With r²SCAN+rVV10, we obtain for a (10-10)-oriented SSe2Sr3 surface (P-3m1) (Sr (out of SrSe) termination above Se (out of SrSe) and SrS, from the bulk band edges) an EA of 0.30 eV.
Calculations on Ag/P site exchange in Ag3P11 (Cm) (charge: 0) with r2SCAN (remark: ends as another defect, in which an exchanged atom lies far from the site that it was given) yield a formation energy of a pair of neighbouring anti-site defects of 2.63 eV.
With r2SCAN, we obtain for a (0001)-oriented CN4Ti8 surface (R-3m) (4 Ti termination above 4 N) a work function φ of 4.86 eV.
With r2SCAN, we obtain for a single silicon impurity atom in MoN (molybdenum mononitride) (P63/mmc) (remark: it replaces Mo) a solution enthalpy at the solid solubility limit of 3.65 eV and a volume change of the host lattice of -3.6 Å³ per solute atom.
With HSE06, we obtain for substitutional samarium on the strontium site (Sm_Sr) in BaF6Sr2 (I4/mmm) (remark: 4f levels left out) a (+/0) CTL above the VBM of 7.99 eV and a (+/0) CTL below the CBM of 0.67 eV.
Calculations on a (110)-oriented pyrite-type magnesium ditelluride surface (Pa-3) (Te termination above Mg2Te2, from the bulk band edges) with r²SCAN+rVV10 yield an EA of 3.99 eV.
Calculations on Te vacancy in PtSnTe (Pca21) (in the growth that favours it most) with r²SCAN with HSE06 band edges yield a formation energy ΔE_f with the Fermi level at the center of the bandgap of 1.77 eV.
Calculations on the (111) facet of BeP2 (beryllium diphosphide) (P41212) (a half-occupied layer of Be termination above BeP, from the bulk band edges) with r2SCAN yield an EA of 4.18 eV.